| formula | space group | theory | computed bandgap energy [eV] |
|---|---|---|---|
| monoclinic TlCr4VS8 | Cm | r²SCAN | 0.72 |
| hexagonal Ti6Nb2Se | P-62m | r²SCAN | 0.00 |
| orthorhombic Gd4Pt3Sb2 | Amm2 | GGA-PBE | 0.00 |
| monoclinic Ag2SnTe2 | P2/c | r2SCAN+rVV10 | 0.36 |
| monoclinic LuBiWO6 | C2/m | HSE | 3.48 |
| monoclinic Cs4Na4Ir2O9 | C2/m | r²SCAN | 0.14 |
| trigonal BaPtTeO6 | P312 | r²SCAN | 2.62 |
| hexagonal RbCdAs | P-6m2 | HSE | 0.38 |